DFT results

When an ordered monolayer of the phosphonic acid C8H19O3P (R-PO(OH)2 → RPO3H* + ½ H2, R = octyl) on bare W(110) (4.04 molecules per nm², 2 per cell) is calculated with BEEF-vdW on rev-vdW-DF2 geometries (remark: this kind of calculation missed its lab check; such changes were mostly too negative), the work function difference (coated minus uncoated) is -2.80 eV. We ran B2GP-PLYP-D3(BJ)//ωB97X-D3(BJ) on the gas-phase dissociative ionization e⁻ + MoCpCl(CO)3 → MoCl(CO)3⁺ + Cp + 2 e⁻ (remark: not checked against measurements) and found that its thermochemical threshold at 0 K is 12.17 eV. When the reaction Si-N + HF → Si-F + H-N of one molecule with one Si-N bond in amorphous SiBCN containing 8 atomic percent hydrogen (modeled as Si28B24N54C8H10) (at one representative 1.74 Å Si–N bond, attacked Si coordinated by 4 N, leaving N by 1 B and 2 Si at 116° and 121° to that bond) is calculated with r2SCAN+rVV10 (remark: not checked against measurements; the glass is a bond-switching model; other bonds change too; this glass's gap and easiest reactions may be those of defects), the energy of the pre-reaction complex relative to the gas-phase molecule and the bare glass is 0.08 eV. We ran r2SCAN+rVV10 on atomic Cl adsorbed on θ-TaN(0001), with a full layer of NH in the places of the next N (coverage of 1.12 × 10¹⁴ cm⁻²) (remark: not checked against measurements; an idealized termination) and found that its adsorption energy, defined as E(adsorbate/surface) − E(surface) − E(free adsorbate) is -2.61 eV and its E(adsorbate/surface) − E(surface) − ½E(Cl2) is -1.30 eV. When ZrO2 in the tetragonal P42/nmc phase with 6.25% yttrium and 6.25% tantalum substitution on the cation sublattice (coherent with the (001) plane of the polar phase at -2% biaxial strain, in its own most stable orientation, one SQS supercell (Zr28Y2Ta2O64)) is calculated with r2SCAN+rVV10, the average dynamical charge of Y, Born (transverse) is 4.02 e, the average dynamical charge of Zr, Born (transverse) is 5.45 e, the average dynamical charge of Ta, Born (transverse) is 6.14 e and the average dynamical charge of O, Born (transverse) is -2.70 e. When the reaction Ru(cymene)(chd) → C16H21Ru* + H* (by C-H scission; Ru(cymene)(chd) = (1,3-cyclohexadiene)(p-cymene)ruthenium) at a full inhibitor layer of butanethiol (bound by BuSH → C4H9S* + ½ H2; 5.7 per nm²) on Ru (0001), bare (1.57 nm² slab cell, gas phase at 10 Pa) is calculated with transition-state theory on rev-vdW-DF2//r2SCAN+rVV10 (remark: not checked against measurements; from a constrained structure, not a true saddle; the final products' energy is unknown; with estimated vibrations), the log10 of the net turnover frequency in s⁻¹ at 150 °C, neglecting competing reactions is -77.5, the log10 of the net turnover frequency in s⁻¹ at 250 °C, neglecting competing reactions is -63.3 and the log10 of the net turnover frequency in s⁻¹ at 350 °C, neglecting competing reactions is -53.5. When the initial uptake of MoOF4 after the inhibitor bis(dimethylamino)dimethylsilane (100 Pa; a layer with a one-molecule gap in each cell wherever it stays) on bare Mo(110) versus amorphous Si3N4 with 4.3 NH2 and 4.3 NH per nm² (precursor at 10 Pa) is calculated with transition-state theory on r2SCAN+rVV10 (no better than guessing on published processes) (remark: this method missed its lab check on sticking probabilities; first steps on ideal surfaces, not a film's selectivity; one patch of a glass that a learned potential made; the slab has a lower form; this approach missed its lab check on selectivity; uptake on Mo(110) is rough), the orders of magnitude by which uptake on Mo(110) is faster than on Si3N4 at 250 °C is 0.0, the orders of magnitude by which uptake on Mo(110) is faster than on Si3N4 at 400 °C is 0.0 and the orders of magnitude by which uptake on Mo(110) is faster than on Si3N4 at 550 °C is 0.1. When Si-O bond cleavage in Si(OH)3-OH by HF in aqueous solution (no further explicit waters, etchant at 1 mol/L, associative path) is calculated with r2SCAN-D4/SMD//B3LYP-D4 (remark: this method missed its lab check), the relative Gibbs energy of the pre-reactive complex (25 °C, separated reactants as zero) is 2.7 kJ mol⁻¹, the G_rel of the Si–F bond-forming, H-transfer transition state TS1 (25 °C, zero at separated reactants) is 88.3 kJ mol⁻¹, the free energy ΔG of the reaction intermediate referenced to infinitely separated reactants (adduct, 25 °C) is 0.5 kJ mol⁻¹ and the Gibbs free energy change from the separated reactants to the product complex at 25 °C is -36.6 kJ mol⁻¹.